Calculations on orthorhombic PtFe3B2 (space group Fmm2, #42) (on the lattice of Fe3NiB2) with GGA-PBEsol yield a lowest q = 0 optical phonon frequency ν_opt (minus sign if imaginary) of 93.39 cm-1.
Calculations on Sc2CdO4 (space group R3m) with GGA-PBEsol yield a lowest q = 0 optical phonon frequency ν_opt (minus sign if imaginary) of 60.21 cm-1.
With rVV10, we obtain for WSSe (space group P-6m2) (+3.6% shear strain between [1-100] and [0001]) a lowest q = 0 optical phonon frequency ν_opt (minus sign if imaginary) of 19.89 cm-1.
With GGA-PBEsol, we obtain for trigonal Zn2CdSeTe2 (space group P3m1, #156) a lowest q = 0 optical phonon frequency ν_opt (minus sign if imaginary) of 29.40 cm-1.
With rVV10, we obtain for tetradymite (Bi2Te2S) (-1% uniaxial strain along [11-20]) a lowest q = 0 optical phonon frequency ν_opt (minus sign if imaginary) of 35.35 cm-1.
Calculations on Gd2O3 (space group C2/m) (on the lattice of In2O3) with r²SCAN yield a lowest q = 0 optical phonon frequency ν_opt (minus sign if imaginary) of 52.30 cm-1.
Calculations on Cd5SSe4 (space group R3m) with PET-OMAD-S (machine-learned potential) yield a lowest q = 0 optical phonon frequency ν_opt (minus sign if imaginary) of 23.50 cm-1, an average lattice thermal conductivity at 300 K of 6.191 W/mK, a κph(300 K) perpendicular to the c axis of 6.221 W/mK, a κph ∥ c at 300 K of 6.130 W/mK and a lattice thermal conductivity (κxx + κyy + κzz)/3 at 300 K with one isotope per element of 6.333 W/mK.
With GGA-PBEsol, we obtain for rhombohedral BiCd2ScO6 (space group R3, #146) (on the lattice of ScZn2BiO6) a lowest q = 0 optical phonon frequency ν_opt (minus sign if imaginary) of 95.91 cm-1, a mean electronic dielectric constant ε∞ of 5.306, a long-wavelength refractive index n∞ averaged over polarisation directions of 2.304 and a Δn (ne − no) of -0.038.
Calculations on monoclinic PbBaC4N4S4 (space group C2, #5) with SevenNet-l3i5 (machine-learned potential) yield a lowest q = 0 optical phonon frequency ν_opt (minus sign if imaginary) of 29.96 cm-1.
Calculations on Cu2ZnHfS4 (space group I-42m) with optB88-vdW yield a lowest q = 0 optical phonon frequency ν_opt (minus sign if imaginary) of 48.54 cm-1.
With PET-OMAD-S (machine-learned potential), we obtain for trigonal Al2CuRu3 (space group P3m1, #156) a lowest q = 0 optical phonon frequency ν_opt (minus sign if imaginary) of 60.84 cm-1.
With r²SCAN, we obtain for tetragonal lithium rubidium molybdate (RbLiMoO4) (space group I-4, #82) a lowest q = 0 optical phonon frequency ν_opt (minus sign if imaginary) of 76.75 cm-1, a mean electronic dielectric constant ε∞ of 2.526, a long-wavelength refractive index n∞ averaged over polarisation directions of 1.589 and a Δn (ne − no) of 0.009.
With GGA-PBEsol, we obtain for cubic Co3TaS4 (space group P-43m, #215) (on the lattice of VCo3S4) a lowest q = 0 optical phonon frequency ν_opt (minus sign if imaginary) of 107.6 cm-1.
Calculations on monoclinic Ge2BiSbTe5 (space group Cm, #8) with r²SCAN yield a lowest q = 0 optical phonon frequency ν_opt (minus sign if imaginary) of -57.70 cm-1.
With r²SCAN, we obtain for Rb2AgIrCl6 (space group I4/m) a lowest q = 0 optical phonon frequency ν_opt (minus sign if imaginary) of 42.58 cm-1.
Calculations on L12 SnNi3 (space group Pm-3m, #221) (+0.8% uniaxial strain along [001]) with r²SCAN yield a lowest q = 0 optical phonon frequency ν_opt (minus sign if imaginary) of 144.1 cm-1.
Calculations on monoclinic AlGaP2 (space group P21/m, #11) with r²SCAN yield a lowest q = 0 optical phonon frequency ν_opt (minus sign if imaginary) of 75.33 cm-1, an average lattice thermal conductivity at 300 K of 39.22 W/mK and a lattice thermal conductivity (κxx + κyy + κzz)/3 at 300 K with one isotope per element of 40.30 W/mK.
With GGA-PBEsol, we obtain for cubic Al4AgCa (space group F-43m, #216) a lowest q = 0 optical phonon frequency ν_opt (minus sign if imaginary) of -41.83 cm-1.
Calculations on tetragonal TaScSr2O6 (space group P4/mmm, #123) with MACE-MPA-0 (machine-learned potential) yield a lowest q = 0 optical phonon frequency ν_opt (minus sign if imaginary) of -136.9 cm-1.
With HISS, we obtain for tetragonal Co3Fe2Mn (space group P4/mmm, #123) a lowest q = 0 optical phonon frequency ν_opt (minus sign if imaginary) of 153.6 cm-1.
With GGA-PBEsol, we obtain for orthorhombic CrLaSi2 (space group Cmcm, #63) (remark: not the ground state) a lowest q = 0 optical phonon frequency ν_opt (minus sign if imaginary) of 88.76 cm-1.
With MACE-MPA-0 (machine-learned potential), we obtain for orthorhombic Rh6AlHf2Sc3 (space group Immm, #71) (-1.2% biaxial strain in the (010) plane) a lowest q = 0 optical phonon frequency ν_opt (minus sign if imaginary) of 80.99 cm-1.
With GGA-PBEsol, we obtain for cubic NiHg (space group Pm-3m, #221) (-2.25% biaxial strain in the (001) plane, other dimensions held) a lowest q = 0 optical phonon frequency ν_opt (minus sign if imaginary) of 204.9 cm-1.
With vdW-DF2, we obtain for tetragonal SnBa2 (space group I4/mmm, #139) a lowest q = 0 optical phonon frequency ν_opt (minus sign if imaginary) of 49.57 cm-1.
With EAM (force field), we obtain for tetragonal Pt8Mo (space group I4/mmm, #139) a lowest q = 0 optical phonon frequency ν_opt (minus sign if imaginary) of 80.76 cm-1.
With GGA-PBEsol, we obtain for Li4Cl3Br (space group Pm-3m) (+2.4% biaxial strain in the (001) plane) a lowest q = 0 optical phonon frequency ν_opt (minus sign if imaginary) of 72.58 cm-1.
Calculations on TiTaGe (space group Pmmn) with PET-OMAD-S (machine-learned potential) yield a lowest q = 0 optical phonon frequency ν_opt (minus sign if imaginary) of 111.9 cm-1.
Calculations on monoclinic Bi2Ni (space group C2/m, #12) with r²SCAN yield a lowest q = 0 optical phonon frequency ν_opt (minus sign if imaginary) of 51.84 cm-1.
Calculations on orthorhombic Al3AsSb2 (space group Imm2, #44) with r²SCAN yield a lowest q = 0 optical phonon frequency ν_opt (minus sign if imaginary) of 71.54 cm-1, an average lattice thermal conductivity at 300 K of 43.90 W/mK and a lattice thermal conductivity (κxx + κyy + κzz)/3 at 300 K with one isotope per element of 45.24 W/mK.
Calculations on monoclinic Al2PSb (space group Cm, #8) (on the lattice of Ga2PSb) with PET-OMAD-S (machine-learned potential) yield a lowest q = 0 optical phonon frequency ν_opt (minus sign if imaginary) of 50.88 cm-1.
Calculations on orthorhombic AlAg4 (space group Immm, #71) with PET-OMAD-S (machine-learned potential) yield a lowest q = 0 optical phonon frequency ν_opt (minus sign if imaginary) of 56.95 cm-1.
With HSE06+D3, we obtain for O1-NiO2 (space group P-3m1) a lowest q = 0 optical phonon frequency ν_opt (minus sign if imaginary) of 575.5 cm-1.